Calculations on triclinic ordered Mg$_{0.5}$Zn$_{0.5}$O (P$\bar{1}$) with MACE-MPA-0 (machine-learned potential) yield a volume of 9.9 Å³ per atom. Calculations on cubic Al$_5$AuS$_8$ (F$\bar{4}$3m) with PET-OMat-S+D3(BJ) (machine-learned potential) yield a volume of 18.1 Å³ per atom. With PBE, we obtain for tetragonal BiSnSbSe$_4$ (I$\bar{4}$m2) a volume of 29.1 Å³ per atom. Calculations on cubic TlNa$_3$F$_6$ (Fm$\bar{3}$m) with PBEsol yield a volume of 16.0 Å³ per atom.